First-principles data

CrIr(101) surface [P4/mmm], 10.7 Å film by r²SCAN => net magnetization 1.35 μB per atom
VPdTe4 [Cm] by HSE06+D3(BJ) => net magnetization 0.18 μB per atom
TaNb2Co9 [R-3m], (0001) surface, 18.5 Å film by HSE => net magnetization 0.67 μB per atom
Pt3Ni7(110) surface [Pmm2], 6.3 Å film by r²SCAN => net magnetization 0.75 μB per atom
Co2NiCu(11-20) surface [R3m], 3.7 Å film by HSE => net magnetization 1.25 μB per atom
KOsOCl4 [C2/m], sheet, 1 layer by HSE06+D3(BJ) (remark: doubtful) => net magnetization 0.07 μB per atom
MnSe [P63/mmc] by HSE (remark: not the ground state) => net magnetization 2.47 μB per atom
EuAu2Ge2(100) surface [I4/mmm], 4.4 Å film by GGA-PBEsol => net magnetization 1.40 μB per atom
TiMn2O6 [P-31m] by HSE (remark: not the ground state) => net magnetization 0.67 μB per atom
UCuGe [P-6m2] by LDA => net magnetization 0.74 μB per atom
CmO [Fm-3m] by HSEsol (remark: not the ground state) => net magnetization 3.43 μB per atom
CoPt3(110) surface [P4/mmm], 5.8 Å film by r²SCAN => net magnetization 0.83 μB per atom
Mn2SnS6 [C2/m], sheet, 2 layers by rVV10 => net magnetization 0.67 μB per atom
MnSi2 (manganese disilicide) [I4/mmm] by LDA => net magnetization 0.28 μB per atom
Co2Cu3Al2(11-20) surface [R3m], 3.9 Å film by GGA-PBEsol => net magnetization 0.46 μB per atom
ScCrAs2 [R-3m] by mBEEF => net magnetization 0.72 μB per atom